{"compound": "Au2RhHf", "space_group": "#123", "method": "PBEsol+DMFT", "largest lasting moment of a d shell in the paramagnet [μB]": 0.074, "largest instantaneous moment of a d shell [μB]": 1.194, "mass enhancement of the quasiparticles": 1.038}
{"compound": "PdCsCl3", "space_group": "#12", "method": "r2SCAN", "remark": "doubtful", "electron effective mass [electron masses]": 3.93}
{"compound": "Li6S2Se", "space_group": "#139", "method": "PBEsol", "bulk modulus [GPa]": 40}
{"compound": "Mo3N", "space_group": "#167", "method": "HISS", "density of states within about 0.2 eV of the Fermi level [states/eV per atom]": 0.493}
{"compound": "CuRh2Si", "space_group": "#225", "method": "r²SCAN+SOC", "volume [Å³ per atom]": 12.4}
{"compound": "InTi5", "space_group": "#189", "method": "HSE06", "calculated band gap [eV]": 0.00}
{"compound": "CdI2-type silicon disulfide", "system": "uniaxial strain ε = +0.5% along [11-20]", "method": "HSE06+BSE", "binding energy of the lowest direct exciton [eV]": 0.344}
{"compound": "Zn2Sr", "space_group": "#129", "method": "r2SCAN", "density [g/cm³]": 4.900, "mean distance to the nearest neighbour [Å]": 2.834, "lattice constant a [Å]": 4.474, "lattice constant c [Å]": 7.393, "mean distance from the Zn site to its 4 nearest neighbours [Å]": 2.613}